1. Cu2K2NiO4 (No. 12): a learned potential, on a structure that the potential relaxed and DFT didn't equilibrium volume V0 from ML force field relaxation only (no DFT relaxation) 15.53 Å³/atom, MLFF formation energy E_form of the MLFF-optimised structure without DFT re-optimisation -1.134 eV per atom, ΔE_MLIP vs. competing phases (MLIP-relaxed, not DFT-relaxed) 24 meV per atom